Sn3Si5 (space group R3m), at 2 GPa by DFT (r2SCAN) -> (V − V0)/V0 -2.685 %
BCl3 (space group P63/m), at 3 GPa by HSE06+D3 -> (V − V0)/V0 -24.97 %
PdSe (space group P42/mmc), at 1.5 GPa by DFT-PBEsol -> (V − V0)/V0 -1.796 %
Al3AsSb2 (space group P3m1, #156), under 2 GPa by DFT (r2SCAN) -> (V − V0)/V0 -3.036 %
In2GaAlP4 (space group P3m1, #156), under 8 GPa by hybrid DFT (HSE06) -> (V − V0)/V0 -8.264 %
ordered Hf0.75Zr0.25Se2 (space group P-3m1, #164), under 4 GPa by r2SCAN+rVV10 -> (V − V0)/V0 -8.668 %
AlBN2 (space group R3m), at 3 GPa by DFT (r2SCAN) -> (V − V0)/V0 -1.128 %
ZrCo2P2 (space group P-3m1, #164), under 4.5 GPa by DFT (r2SCAN) -> (V − V0)/V0 -2.268 %
AuGaO2 (space group R-3m, #166), under 15 GPa by hybrid DFT (HSE06) -> (V − V0)/V0 -7.149 %
SrPdCuGe2 (space group I-4m2, #119), under 8 GPa by DFT (r2SCAN) -> (V − V0)/V0 -7.578 %
ZrSnSSe3 (space group P3m1, #156), under 1 GPa by HSE06+D3 -> (V − V0)/V0 -4.231 %
zinc monosulfide (space group P63mc, #186), under 10 GPa by DFT (r2SCAN) -> (V − V0)/V0 -9.692 %
GaAlBP3 (space group P3m1, #156), under 16 GPa by DFT (r2SCAN) -> (V − V0)/V0 -11.68 %
ZrAs2O6F2 (space group P-3m1, #164), under 8 GPa by HSE06+D3 (remark: doubtful: two programs disagree under rVV10) -> (V − V0)/V0 -22.61 %
Ta4Nb4NiPd3 (space group I4mm, #107), under 3 GPa by DFT (r2SCAN) -> (V − V0)/V0 -1.438 %
rhombohedral graphite (carbon) (space group R-3m, #166), under 4.5 GPa by r2SCAN+rVV10 -> (V − V0)/V0 -7.109 %
ordered Mg0.5Hg0.5Te (space group I-42d, #122), under 2 GPa by DFT (r2SCAN) -> (V − V0)/V0 -4.560 %
In2Al5Sb4As3 (space group R3m), at 2 GPa by hybrid DFT (HSE06) -> (V − V0)/V0 -3.134 %
TiSTe (space group P-6m2, #187), under 6 GPa by r2SCAN+D3(BJ) -> (V − V0)/V0 -11.12 %
Ba3Al2MoO9 (space group P-3m1, #164), under 4 GPa by hybrid DFT (HSE06) -> (V − V0)/V0 -2.465 %
NiAs-type IrSn, under 6 GPa by DFT (r2SCAN) -> (V − V0)/V0 -3.220 %
Hf2N2S (space group P-3m1, #164), under 6 GPa by DFT (r2SCAN) -> (V − V0)/V0 -3.054 %
Li2MgZnH6 (space group R3, #146), under 12 GPa by DFT (r2SCAN) -> (V − V0)/V0 -17.29 %
BiSb3S6 (space group Cm, #8), under 1 GPa by rVV10 -> (V − V0)/V0 -3.238 %